We ran vdW-DF2 on benzene adsorbed on Ru(0001), with a quarter layer of O in hcp hollows (2×2) (undissociated, 0.99 molecules/nm²) (remark: not checked against measurements) and found that its energy of adsorption, negative when adsorption is favorable is -0.52 eV.

When the etch step H2O2(g) → H2O (near the surface, with no covalent bond to it) + O (on a further Si and a further Si), with the surface's Si-Si parted (the first reaction of H2O2 near the Si-Ge back bond of (*Ge)2(*SiH)SiH; Ge in place of two of the site's Si neighbours) on Si(100) 2×1 with both atoms of every dimer bearing one H (1.18 nm² surface cell) is calculated with HSE06-D3(BJ)//r2SCAN+rVV10 (remark: r2SCAN+rVV10 missed its lab check on barriers; another bond may react more easily), the activation energy Ea, referenced to the adsorbed state is 1.15 eV, the TS energy relative to separated reactants is 0.88 eV, the reverse activation barrier, Ea,rev is 5.67 eV and the Ea,overall (largest rise from any state to a later one) is 1.15 eV.

We ran LAK ΔSCF on r2SCAN geometries on an O atom (of a hydroxyl; neighbours Ga at 1.84 Å (which has 4 O), Zn at 2.00 Å (5 O); H at 1.001 Å; 1.0 Å from the defect) at interstitial H (charge -1; as a hydroxyl; nearest metals Ga at 2.2 Å, In at 2.5 Å, Zn at 2.6 Å, Ga at 2.7 Å and Ga at 2.8 Å) in a-InGaZnO4 cooled at a rate of 3 × 10¹² K/s (remark: a learned potential made the glass; it may ionize in a larger cell; metals trap two of the electrons, and in HSE06 such forms are almost never as stable as charge +1; includes a lasting rearrangement of the glass; without the cell's charged background, about 0.2 eV higher per unit of positive charge) and found that its core-electron binding energy shift ΔCEBE of O 1s from the O mean in the defect-free film is 1.29 eV.

We ran r2SCAN+rVV10//rev-vdW-DF2 on Rh(CH2CHCH2)* → Rh* + CH2CHCH2* on the Rh(211) surface (remark: the same calculation in rev-vdW-DF2 missed its lab check; no saddle was found on the path; the slab's lower magnetic state isn't used) and found that its activation energy along the proposed path, from the adsorbed reactant is 0.08 eV.

When an O atom (bonded to 1 In and 3 Zn; 3.92 Å from the defect) at an O vacancy holding two H (charge +2; as one H on metal and a hydroxyl; the missing O was bonded to 1 Ga and 3 Zn; nearest metals Ga at 1.8 Å, Zn at 2.1 Å, Zn at 2.3 Å, Zn at 2.8 Å and Zn at 3.3 Å) in amorphous In-Ga-Zn oxide (In:Ga:Zn = 1:3:6) is calculated with LAK on r2SCAN geometries (remark: such values missed their lab check; a learned potential made the glass; the structure isn't a minimum in HSE06), the nuclear quadrupole coupling constant C_Q of ¹⁷O is 2.49 MHz.

We ran TASK on r2SCAN geometries on Ge (Fd-3m) with C on 1.85% of the Ge sites (8.1×10²⁰ cm⁻³) (periodic array of neutral dopants, at the undoped r2SCAN lattice, no spin-orbit coupling, conduction band edge taken at L) (remark: not checked against measurements; the doped cell is a semimetal) and found that its doping-induced shift of the lowest level of the split conduction band edge is -0.296 eV, its spectral weight of the lowest level of the split conduction band edge is 65 %, its ΔE of the second-lowest split CBM level (doped minus undoped) is 0.366 eV and its spectral weight of the second-lowest sublevel of the split CBM is 32 %.

When HCO* dissociation to CO* + H* on the CoSi(100) surface exposing both Co and Si is calculated with optB88-vdW//rev-vdW-DF2 (remark: not checked against measurements), the surface reaction energy ΔE, each adsorbate in its own cell is -0.77 eV.

We ran r2SCAN+rVV10 on the reaction C3H9Si* + NH3 → C3H11NSi + H* at a full inhibitor layer of (dimethylamino)trimethylsilane (bound by SiMe3(NMe2) + H* → SiC3H9* + C2H7N; 0.7 per nm²) on methylated amorphous SiO2 with 2.8 Si-CH3/nm² and 1.4 OH/nm² (model of SiOCH) (1.45 nm² supercell) (remark: one patch of a glass that a learned potential made; the slab may have a lower form) and found that its H-O distance of the bond formed in the reaction, in the product geometry is 0.96 Å.

When the aqueous reaction H2O + H16Si10 (SMILES [SiH2]1[SiH]2[SiH2][SiH]3[SiH2][SiH]1[SiH2][SiH]([SiH2]2)[SiH2]3) → H16OSi10 (SMILES O[Si]12[SiH2][SiH]3[SiH2][SiH]([SiH2][SiH]([SiH2]3)[SiH2]1)[SiH2]2) + H2 (1 molar in pure water, molecules treated as undissociated, explicit solvent omitted) is calculated with DLPNO-CCSD(T)/CBS//B3LYP-D4 plus ωB97M-V/SMD solvation (remark: checked against only a few measurements), the ΔG at 25 °C is -34.0 kJ mol⁻¹.

When Ru substituting for Sc at the (111) superlattice intrinsic stacking fault (SISF) in Al3Sc [#221] (rigid-body shift (1/3)[-1-12]) is calculated with RPBE on r2SCAN geometries (remark: not checked against measurements; the reference site may not be converged; a lower structure may be missing), the segregation energy at the site closest to the fault plane (negative = bound) is -0.451 eV.

We ran ωB97M-V//ωB97X-D3(BJ) on the gas-phase dissociation FeMe2⁻ → FeMe⁻ + CH3 (remark: not checked against measurements) and found that its dissociation energy at 0 K is 2.82 eV.

We ran RPBE on rescaled r2SCAN geometries on O trapped at a vacancy of Ti in Ti2N [P42/mnm] (O next to 5 Ti and 2 N, including the vacancy's formation, O taken from O2 gas, removed Ti referred to the pure element) (remark: not checked against measurements) and found that its heat of solution without zero-point correction is -0.48 eV and its solution energy with zero-point vibrational energy (ZPVE) evaluated at the r2SCAN level is -0.45 eV.